When SrAg3Ga (I4mm) is calculated with r²SCAN+SOC, the density of states within about 0.4 eV of the Fermi energy is 0.421 states/eV per atom. We ran HSE06 hybrid DFT on Pd substituting for Ni (next to 4 Cu, 1 Sb and 3 Sn) in Ni6Cu3Sn2Sb (P-3m1) (1 in 24) and found that its density of states within about 0.4 eV of the Fermi energy is 0.361 states/eV per atom. We ran sX-LDA on the (100) surface of Cd2HgS2Te (I-4m2) (6.5 Å film) and found that its EA is 4.4 eV. When the (010) facet of monoclinic CaLaO$_{4}$ (Cm, No. 8) (8.0 Å film) is calculated with DFT (PBEsol), the surface energy is 0.8 J/m^2. When the (010) facet of monoclinic Sc$_{2}$MnFeCGe$_{2}$ (Cm, No. 8) (3.7 Å film) is calculated with HSE06 hybrid DFT, the net magnetic moment μ is 0.7 μB per atom. When CaPdCuGa2 (I-4m2) is calculated with PET-MAD-S 1.6 (machine-learned potential) (remark: without LO-TO splitting), the ω$_{max}$(Γ) is 226 cm-1. We ran vdW-DF on trigonal CoAgAl$_{3}$ (P3m1, No. 156) and found that its density of states within about 0.4 eV of the Fermi energy is 0.307 states/eV per atom. We ran DFT (PBEsol) on monoclinic Pd$_{2}$Cu$_{4}$Ag (Cm, No. 8) and found that its density of states within about 0.4 eV of the Fermi energy is 0.319 states/eV per atom and its mixing enthalpy with respect to C2/m Pd$_{2}$Ag$_{5}$ and C2/m Pd$_{2}$Cu$_{5}$ is 35.88 meV atom⁻¹. We ran r²SCAN+rVV10 on the (010) facet of monoclinic Y$_{6}$PSe$_{3}$S$_{2}$ (C2/m, No. 12) (11.8 Å film) and found that its density of states within about 0.2 eV of the Fermi energy is 0.419 states/eV per atom. We ran GW (G0W0 from r²SCAN) on monoclinic Cs$_{2}$BeO$_{2}$ (C2/m, No. 12) and found that its calculated max. energy gap near E$_{F}$ is 4.056 eV and its calculated energy of the lowest unoccupied state relative to the highest occupied state is 4.056 eV. We ran DFT (PBEsol) on the (100) facet of tetragonal Ba$_{2}$InO$_{3}$Cl (P4/nmm, No. 129) (4.2 Å film) and found that its surface energy is 0.6 J/m^2. We ran r²SCAN+rVV10 on Pb at the Al position in monoclinic WAlO$_{4}$ (C2/m, No. 12) (1 in 6) and found that its ΔE$_{sub}$ is 7.8 eV. When tetragonal TaTiNb$_{2}$Zn$_{12}$ (I4/mmm, No. 139) is calculated with r2SCAN meta-GGA, the E$_{form}$ is -0.2 eV/atom. When a neutral In vacancy defect (site 4 of 4) in monoclinic In$_{4}$GaAl$_{2}$N$_{7}$ (Cm, No. 8) (28-atom cell) is calculated with DFT (PBEsol), the total magnetization of the cell is 3 μ_B and the largest local magnetic moment (spin contribution) is 0.522 μ_B. We ran MS-PBEl on the (11-20) surface of GaAl3As3Sb (P3m1) (4.1 Å film) (remark: doubtful: it includes the strain energy of another functional's geometry) and found that its surface energy is 0.5 J/m^2. We ran r²SCAN+D3(BJ) on neutral interstitial Sn in rhombohedral Sr$_{2}$SnI$_{6}$ (R$\bar{3}$m, No. 166) (36-atom cell) and found that its maximum host-atom displacement is 0.265 angstrom. We ran DFT (PBEsol) on the (11$\bar{2}$0) facet of rhombohedral Sc$_{4}$PtNi$_{2}$Au (R$\bar{3}$m, No. 166) (9.1 Å film) and found that its electron work function is 3.5 eV. We ran DFT (PBEsol) on a (001)-oriented slab of YCoAl$_{2}$ (about 14 Å thick, with Si for the outermost Al) and found that its calculated energy band gap is 0.0 eV. We ran r2SCAN meta-GGA on monoclinic Pd$_{2}$Au$_{2}$AgCu$_{2}$ (C2/m, No. 12) and found that its cell volume per atom is 15 Å^3/atom. We ran vdW-DF-cx on the (110) facet of tetragonal Ta$_{5}$Fe (P4/mmm, No. 123) (6.7 Å film) and found that its density of states within about 0.2 eV of the Fermi energy is 1.337 states/eV per atom, its spin polarisation near the Fermi level is 6.53 % and its largest local magnetic moment (spin contribution) is 0.853 μ_B. We ran HSE06 hybrid DFT on a neutral F interstitial in Cs2Ga3 (Fmmm) (30-atom cell) and found that its calculated max. energy gap near E$_{F}$ is 0.412 eV and its calculated energy of the lowest unoccupied state relative to the highest occupied state is 0.000 eV. We ran HSE06 hybrid DFT on Ag at the Cd position (site 2 of 2) in monoclinic Cd$_{2}$InAl$_{3}$O$_{8}$ (Cm, No. 8) (1 in 4) and found that its calculated max. energy gap near E$_{F}$ is 1.405 eV, its calculated energy of the lowest unoccupied state relative to the highest occupied state is 1.405 eV, its total magnetization of the cell is 1 μ_B and its largest local magnetic moment (spin contribution) is 0.365 μ_B. We ran DFT (PBEsol) on In4Al4N2AsP5 (Imm2) and found that its cell volume per atom is 20 Å^3/atom. We ran r2SCAN meta-GGA on a neutral Se vacancy defect (site 1 of 7) in trigonal Zn$_{8}$SSe$_{7}$ (P3m1, No. 156) (48-atom cell, from the pure elements) and found that its formation enthalpy is 4.0 eV.